Within r2SCAN+U, Ca$_2$BiFeO$_6$ (calcium bismuth iron oxide) (No. 12) (remark: has imaginary modes) is found to have a most imaginary phonon frequency of -134 cm-1, a highest phonon frequency of 680 cm-1 and a highest longitudinal phonon frequency at gamma of 649 cm-1.

Within r2SCAN+rVV10, Ga2Te5 (Cmc21) (at 600 K) is found to have a frequency below which heat is carried in 100 nm grains (50%) of 38 cm-1 and a frequency below which heat is carried in 100 nm grains (90%) of 91 cm-1.

Within HSE, Cs$_2$SrP$_2$O$_7$ (No. 15) is found to have an electronic permittivity of 2.57, a refractive index of 1.60, a birefringence of 0.030, a reflectance below the gap of 0.054 and an electronic polarisability of 17.1 Å³ per formula unit.

Cu$_8$Si (copper silicide) (No. 139) was studied in r²SCAN, where its phonon energy below which half of the resistivity at 77 K lies equals 15 meV.

Within r2SCAN+U, La3YFe4O12 (Pm) (at 300 K) is found to have a frequency below which heat is carried (50%) of 55 cm-1 and a frequency below which heat is carried (90%) of 193 cm-1.

A15 V3Ir (Pm-3n) was studied in r²SCAN, where its mean linear thermal expansion at 300 K equals 6.1 ppm/K, its mean linear thermal expansion from 300 to 1000 K equals 6.6 ppm/K, its fully quasi harmonic thermal expansion at 300 K equals 6.2 ppm/K, its mean Gruneisen parameter at 300 K equals 1.62, its thermal pressure at 300 K equals 4.6 MPa/K and its zero point swelling equals 0.32 % of volume.

Holes in AlVMoO$_7$ (aluminum vanadium molybdenum oxide) (No. 62) was studied in r2SCAN+SOC, where its Seebeck coefficient at 600 K (doping 1e+18 per cm³) equals 766 μV/K, its Seebeck coefficient at 600 K (doping 1e+19 per cm³) equals 568 μV/K, its Seebeck coefficient at 600 K (doping 1e+20 per cm³) equals 370 μV/K and its Seebeck coefficient at 600 K (doping 1e+21 per cm³) equals 178 μV/K.

Within r²SCAN, Sr2Ag(PO4)2 (C2/m) is found to have a rms displacement at 298 K (P, a) of 0.081 Å, a rms displacement at 298 K (P, b) of 0.088 Å, a rms displacement at 298 K (P, c) of 0.088 Å, a rms displacement at 298 K (O, a) of 0.099 Å, a rms displacement at 298 K (O, b) of 0.118 Å and a rms displacement at 298 K (O, c) of 0.113 Å.

alpha-quartz-type aluminum phosphate (at 300 K) was studied in r²SCAN, where its frequency below which heat is carried in 100 nm grains (50%) equals 87 cm-1 and its frequency below which heat is carried in 100 nm grains (90%) equals 357 cm-1.

Within r²SCAN, CaGa$_4$O$_7$ (calcium gallium oxide) (No. 31) is found to have a mean on site force constant (Ca) of 83 N/m, a mean on site force constant (Ga) of 389 N/m and a mean on site force constant (O) of 254 N/m.

Within r²SCAN, RuO2F (Pnna) is found to have a highest phonon frequency of 696 cm-1, a mean phonon frequency of 366 cm-1, a Debye temperature of the mean phonon frequency of 703 K, a widest phonon gap of 35 cm-1, a zero point energy of 68.1 meV/atom and an isochoric specific heat at 298 K of 0.495 J/(g K).

TaS$_5$ (tantalum sulfide) (No. 11) was studied in r2SCAN+SOC (remark: The undoped crystal's own electrons and holes change the coefficient by 10 μV/K or more up to 10²¹ per cm³ at 300 K, up to 10²¹ at 600 K and up to 10²¹ at 900 K, and the second set's often at heavier doping and lower temperature too. Those values, of which some even have their sign reversed, hang on the overlap, and on giving electrons and holes the same relaxation time. r2SCAN can close a real gap. HSE06 gives these bands no gap), where its undoped carriers of each sign (300 K) equals 4.3e+21 per cm³, its undoped carriers of each sign (600 K) equals 4.3e+21 per cm³ and its undoped carriers of each sign (900 K) equals 4.3e+21 per cm³.